First-principles data

According to DFT (r2SCAN), a (11-20) film of MgTi3O6 (about 8 Å thick (on the ordered crystal's own axes)) has a valence band maximum below the vacuum level of 4.13 eV.
According to DFT (r2SCAN), Zn substituting for Al (site 1 of 2) in MnAl3 in I4/mmm (1 in 27) has a substitution energy E_sub of 0.05 eV.